{"compound": "TiMo3Se8", "space_group": "Pmm2", "system": "arsenic atom occupying a selenium lattice site (site 3 of 4), 1 of 16 replaced", "method": "r²SCAN", "remark": "doubtful: it includes the strain energy of another functional's geometry", "substitution energy E_sub [eV]": 1.54}
{"compound": "Ba2Pd3In", "space_group": "R-3m", "system": "neutral nitrogen in an interstitial position, pure-element reservoirs, 24-atom supercell", "method": "SevenNet-0 (machine-learned potential)", "defect formation enthalpy ΔHf [eV]": 0.81}
{"compound": "PuIn", "space_group": "P4/mmm", "system": "(101) slab, t_film = 10.5 Å", "method": "PBEsol+SOC", "calculated E_gap [eV]": 0.00}
{"compound": "Li3Al2GaS6", "space_group": "Cm", "method": "LDA", "atomic volume [Å³/atom]": 16.8}
{"compound": "Hf5MoFe4", "space_group": "P4/mmm", "system": "(110) slab, t_film = 4.4 Å", "method": "PBEsol+DMFT", "largest long-lived d-shell local moment in the paramagnetic state [μB]": 0.505, "max. d-shell μ_inst [μB]": 1.810, "mass enhancement factor": 1.345}
{"compound": "Fe5CoPt4", "space_group": "Pmmm", "system": "(110) surface, 6.5 Å film", "method": "optB88-vdW", "workfunction [eV]": 4.99}
{"compound": "Li2TeF6", "space_group": "P-31m", "method": "HSE06", "remark": "doubtful", "average electron effective mass [mₑ]": 1.30}
{"compound": "ordered Mg0.25Cd0.75S0.75Se0.25", "space_group": "P3m1", "system": "neutral missing sulfur atom (site 1 of 3), pure-element reservoirs, 32-atom supercell", "method": "r²SCAN", "defect formation enthalpy ΔHf [eV]": 4.04}